Computed values

Sc4RhIn3 in P4/mmm, tetragonal
functional: r2SCAN
bulk modulus B0: 82 GPa